Ni2Al3 (space group P-3m1), interstitial H, under 1 bar of H2, if no compound forms | PBEsol on rescaled r2SCAN geometries (remark: not checked against measurements) | base-10 logarithm of the solid solubility of hydrogen at 100 °C in atoms per matrix atom -6.4 | base-10 logarithm of the solid solubility of hydrogen at 400 °C in atoms per matrix atom -5.0 | base-10 logarithm of the solid solubility of hydrogen at 800 °C in atoms per matrix atom -4.4